Within transition-state theory on r2SCAN+rVV10, the reaction Si-Si + H2 → Si-H + H-Si of one molecule with one Si-Si bond in hydrogenated amorphous Si network (H₁₂Si₁₀₈) in which 10% of the atoms are H (at one 2.34 Å bond picked for a low transition state, with the attacked Si bonded to 4 Si, and the leaving Si to 4 Si at angles of 93°, 104° and 139° to the bond) (remark: not checked against measurements; a learned potential made the glass; other bonds change too; some cells of the glass have a lower form; may be several orders of magnitude too high; the highest of 3 saddles; rough, as the saddle's unstable mode wasn't resolved; no tunnelling or back reaction) is found to have a log10 per-bond rate (s⁻¹, equilibrated with 1 bar of gas, 25 °C) of -7.6.

Within transition-state theory on r2SCAN+rVV10, the reaction Si-O + H2O → Si-OH + H-O of one molecule with one Si-O bond in Hf₂Si₂O₅N₂ (amorphous) (at one 1.7 Å bond picked as typical, with the attacked Si bonded to 3 O and 1 N, and the leaving O to 2 Si and 1 Hf at angles of 121° and 127° to the bond) (remark: not checked against measurements; a learned potential made the glass; other bonds change too; the search is unsure in glasses with a metal; no tunnelling or back reaction) is found to have a log10 per-bond rate (s⁻¹, equilibrated with 1 bar of gas, 400 °C) of -11.2 and a log10 per-bond rate (s⁻¹, equilibrated with 1 bar of gas, 900 °C) of -4.4.

The reaction Si-O + H2O → Si-OH + H-O of one molecule with one Si-O bond in Al₂SiO₅ (amorphous) (at one 1.6 Å bond picked as typical, with the attacked Si bonded to 4 O, and the leaving O to 2 Si at an angle of 137° to the bond) was studied in transition-state theory on r2SCAN+rVV10 (remark: not checked against measurements; a learned potential made the glass; other bonds change too; may be several orders of magnitude too high; the search is unsure in glasses with a metal; rough, as the saddle's unstable mode wasn't resolved; the attacked bond doesn't fully break; a higher saddle may lie on the way; no tunnelling or back reaction), where its log10 per-bond rate (s⁻¹, equilibrated with 1 bar of gas, 25 °C) equals -25.2.

The reaction Si-O + H2O → Si-OH + H-O of one molecule with one Si-O bond in MgSiO₃ (amorphous) (at one 1.62 Å bond picked as typical, with the attacked Si bonded to 4 O, and the leaving O to 1 Si and 2 Mg at angles of 98° and 130° to the bond) was studied in transition-state theory on r2SCAN+rVV10 (remark: not checked against measurements; a learned potential made the glass; other bonds change too; the search is unsure in glasses with a metal; rough, as the saddle's unstable mode wasn't resolved; the attacked bond doesn't fully break; no tunnelling or back reaction), where its log10 per-bond rate (s⁻¹, equilibrated with 1 bar of gas, 400 °C) equals -8.8 and its log10 per-bond rate (s⁻¹, equilibrated with 1 bar of gas, 900 °C) equals -3.0.

The reaction Al-O + H2O → Al-OH + H-O of one molecule with one Al-O bond in amorphous Al2O3 (at one 1.95 Å bond picked as typical, with the attacked Al bonded to 5 O, and the leaving O to 3 Al at angles of 98° and 121° to the bond) was studied in transition-state theory on r2SCAN+rVV10 (remark: not checked against measurements; a learned potential made the glass; other bonds change too; the search is unsure in glasses with a metal; rough, as the saddle's unstable mode wasn't resolved; includes a lasting rearrangement of the glass; no tunnelling or back reaction), where its log10 per-bond rate (s⁻¹, equilibrated with 1 bar of gas, 400 °C) equals -12.1 and its log10 per-bond rate (s⁻¹, equilibrated with 1 bar of gas, 900 °C) equals -5.3.

The reaction P=O + NH3 → P(NH2)-OH of one molecule with one P=O bond in amorphous phosphosilicate with a 1:8 phosphorus-to-silicon atom ratio (represented by Si₃₂P₄O₇₄) (at one 1.46 Å bond picked as typical, with the attacked P bonded to O at 1.46, O at 1.55, O at 1.57 and O at 1.58 Å, and the double bond's O to 1 P) was studied in transition-state theory on r2SCAN+rVV10 (remark: not checked against measurements; the glass is a bond-switching model; other bonds change too; may be several orders of magnitude too high; no tunnelling or back reaction), where its log10 per-bond rate (s⁻¹, equilibrated with 1 bar of gas, 25 °C) equals -20.4.

Within transition-state theory on r2SCAN+rVV10, the reaction Si-O + NH3 → Si-NH2 + H-O of one molecule with one Si-O bond in B- and P-doped silica glass with B:P:Si = 3:2:14 (simulated as Si₂₈B₆P₄O₇₅) (at one 1.66 Å bond picked for a low transition state, with the attacked Si bonded to 4 O, and the leaving O to 1 P and 1 Si at an angle of 123° to the bond) (remark: not checked against measurements; the glass is a bond-switching model; other bonds change too; may be several orders of magnitude too high; includes a lasting rearrangement of the glass; no tunnelling or back reaction) is found to have a log10 per-bond rate (s⁻¹, equilibrated with 1 bar of gas, 25 °C) of 0.2.